Crystal; Space group; System; Functional; Result
In2SeS; P-6m2; -; PBE+D3(BJ); "lattice constant a 3.946 Å; lattice constant c 16.28 Å"
alpha-quartz GeO₂(0001); -; 7.5 Å film; LDA; electron affinity 5.61 eV
CeS(110); Fm3̄m; 11.9 Å film; PBEsol; density of states within about 0.2 eV of the Fermi level 2.951 states/eV per atom
PdNi5; C2/m; (100) surface, 3.8 Å film; PBEsol; "mean distance to the nearest neighbour 2.358 Å; distance between the film's outermost nuclei 2.312 Å; shortest distance between two atoms 2.311 Å"